Computed values

| Formula | Symmetry | System | Method | Remark | Result |
|---|---|---|---|---|---|
| ordered Al₀.₅Ga₀.₅S | Cm, No. 8 | - | HSE06+D3 | doubtful | mean electron mass 0.50 electron masses |
| BaB₂O₄ | R3c, No. 161 | +2% uniaxial strain along [0001], other dimensions held | TASK | - | calculated smallest direct gap 7.512 eV |
| In3Al2BAs6 | P3m1 | - | GFN1-xTB (tight binding) | - | volume 22.8 Å³ per atom |
| W₂MnPtNi₂ | P4mm, No. 99 | - | WC | not the ground state | density of states within about 0.2 eV of the Fermi level 0.935 states/eV per atom; spin polarisation near the Fermi level -1.25 %; largest spin moment on one atom 2.871 μB |
| MgHg2Te3 | Cc | - | GGA-PBEsol | - | shear modulus (Hill average) 12.96 GPa; Young's modulus (Hill average) 35.05 GPa; Poisson's ratio (Hill average) 0.353; longitudinal speed of sound in a polycrystal 2.950 km/s; transverse speed of sound in a polycrystal 1.407 km/s |
| PtCu | C2, No. 5 | -2.4% biaxial strain in the (100) plane | PET-OMat-S (machine-learned potential) | - | volume 13.5 Å³ per atom |
| CH₄ | I-43m, No. 217 | at 1 GPa | DFT-LDA | doubtful: the pseudopotential, basis or grid may have caused an error | hole mass (harmonic mean over directions) 1.275 m_e |
| SrCa₂In₄O₉ | R32, No. 155 | - | MACE-MPA-0+D3(BJ) (machine-learned potential) | - | volume 14.3 Å³ per atom |